DFT results

Calculations on CoMnSi2N4 (#82) with r²SCAN yield a maximum local magnetic moment of 3.73 Bohr magnetons, a magnetisation μ0M of 0.28 T and an E(lowest non-FM order) − E(FM) of -302 meV per magnetic atom. With r²SCAN, we obtain for Mn3Fe2Se6 (#164) a formation enthalpy of -0.65 eV/atom. Calculations on zinc-blende magnesium selenide (#216) with r²SCAN+rVV10 yield a ρ of 3.29 g/cc, an E_hull (compound itself excluded from the hull) of 24 meV atom⁻¹ and a cohesive energy of 3.71 eV/atom. In the lab, MgSe (phase not stated) shows a cohesive energy of 662 kJ/mol, or 3.43 eV per atom (heats of formation). In the lab, MgSe (rock salt, Fm-3m) shows a density of 4.21 g/cm³. With HSE, we obtain for Rb2NiAs2 (Cmcm) a calculated electronic band gap of 1.58 eV. Calculations on CuCdO2 (#11) with r²SCAN yield a maximum local magnetic moment of 0.52 Bohr magnetons, a magnetisation μ0M of 0.00 T and an E(lowest non-FM order) − E(FM) of -101 meV per magnetic atom. Calculations on PdCl2 (palladous chloride) (#12) with r²SCAN+rVV10 yield a ρ of 4.34 g/cc and a cohesive energy of 3.03 eV/atom. In experiments on PdCl2 (orthorhombic, Pnnm), the density is 4 g/cm³ (291 K). In experiments on PdCl2 (phase not stated), the cohesive energy is 2.83 eV per atom (heats of formation). With r²SCAN, we obtain for VCoBe2 (#139) a magnetic moment per atom of 0.00 μB/atom. Calculations on V2O4·H2O (Fmm2) with r²SCAN yield a ρ of 2.85 g/cc, an E_hull (compound itself excluded from the hull) of 146 meV atom⁻¹ and a cohesive energy of 5.10 eV/atom. With rev-vdW-DF2, we obtain for H3Cl3O2 (#8) a ρ of 1.47 g/cc and an E_hull (compound itself excluded from the hull) of 102 meV atom⁻¹. Calculations on Cu3Mg4ThO12 (#204) with r²SCAN (remark: the magnetic order is undecided) yield a maximum local magnetic moment of 0.25 Bohr magnetons, a magnetisation μ0M of 0.17 T, an unsigned degree of spin polarisation at EF of 100 % and an E(lowest non-FM order) − E(FM) of 4 meV per magnetic atom. Calculations on NdPt2B (#180) with GGA-PBE yield a bulk modulus B of 145 GPa. Calculations on CrSi2O5 (#51) with r²SCAN+U yield a maximum local magnetic moment of 2.95 Bohr magnetons, a magnetisation μ0M of 0.00 T and an E(lowest non-FM order) − E(FM) of -158 meV per magnetic atom. Calculations on Ca6BiO8 (#225) with r²SCAN yield a cell volume per atom of 14.9 A^3/atom. Calculations on Mg(HSO4)2·2H2O (#2) with DD-r²SCANH yield a difference between the lowest direct and fundamental band gaps (E_dir − Eg) in DD-r2SCANH of 0.00 eV. Calculations on YbNi2H6 (C2/m) with r²SCAN yield a ρ of 7.22 g/cc, a cohesive energy of 3.14 eV/atom and a density of states at the Fermi level of 0.536 per eV per atom. With r²SCAN, we obtain for Cu3Fe2AlO6 (C2/m) a maximum local magnetic moment of 3.87 Bohr magnetons, a magnetisation μ0M of 0.00 T and an E(lowest non-FM order) − E(FM) of -22 meV per magnetic atom. With r²SCAN+rVV10, we obtain for ordered ZrBr1.5Cl0.5 (#187) a cell volume per atom of 24.0 A^3/atom. With r²SCAN, we obtain for kononovite (NaMg(SO4)F) a magnetic moment per atom of 0.00 μB/atom. With r²SCAN, we obtain for ZrPbGeTe (#129) a bulk modulus B of 30 GPa. Calculations on ThScPd (Pnma) with r²SCAN yield a ρ of 8.81 g/cc, an E_hull (compound itself excluded from the hull) of 72 meV atom⁻¹, a cohesive energy of 5.22 eV/atom and a density of states at the Fermi level of 1.05 per eV per atom. With r²SCAN, we obtain for ScSiBO5 (C2/c) a formation enthalpy of -3.10 eV/atom. With r²SCAN, we obtain for BiSeBr (bismuth selenide bromide) (#62) an electronic dielectric permittivity εel (r2SCAN meta-GGA) of 8.57. With r²SCAN, we obtain for Ag2BaSnTe4 (#23) a density of states at the Fermi level of 0.021 per eV per atom. Calculations on BaSrSi2O6 (#4) with HSE yield a calculated direct band gap of 6.35 eV. Calculations on ZrIBr (#160) with DD-r²SCANH with spin-orbit coupling yield a calculated electronic band gap of 1.10 eV. Calculations on Cs5S2Cl (#19) with HSE yield a calculated electronic band gap of 3.13 eV. With r²SCAN, we obtain for WBe2C2 (#164) a ρ of 9.25 g/cc, an E_hull (compound itself excluded from the hull) of 83 meV atom⁻¹, a cohesive energy of 6.32 eV/atom and a density of states at the Fermi level of 0.05 per eV per atom. With GGA-PBE, we obtain for MnCoRhGe (#216) a cell volume per atom of 13.0 A^3/atom. Calculations on MnI2 (Pbcn) with r²SCAN+U+rVV10 yield a ρ of 5.19 g/cc. When MnI2 (CdI2 type, P-3m1) is measured, the density is 5.04 g/cm³ (from neutron lattice constants). With r²SCAN, we obtain for MnWN2 (#194) a G of 137.2 GPa and a modulus of elasticity of 353 GPa. Calculations on SrPd2AlGe (I4mm) with r²SCAN yield a cell volume per atom of 20.1 A^3/atom. With r²SCAN, we obtain for BaMn(BO3)2 (#148) a ρ of 4.38 g/cc, an E_hull (compound itself excluded from the hull) of 26 meV atom⁻¹ and a cohesive energy of 6.08 eV/atom.